triclinic ordered Mg$_{0.5}$Hg$_{0.5}$Ge$_{0.5}$Si$_{0.5}$As$_{0.5}$P$_{1.5}$ in P1, no. 1 by r2SCAN+rVV10 → E$_{hull}$ (compound itself excluded from the hull) 43 meV atom⁻¹
Bi2MgTe4 in C2/m, neutral Mg vacancy, Mg-rich by r2SCAN+rVV10 → formation energy 2.8 eV
L21 AlCu$_{2}$Hf (110) by r2SCAN meta-GGA → γ$_{surf}$ 1.9 J m-2
tetragonal Ni$_{23}$Ta$_{8}$ in P4/mmm, no. 123, NSP calculation by r2SCAN meta-GGA → formation energy from the elements -0.3 eV atom⁻¹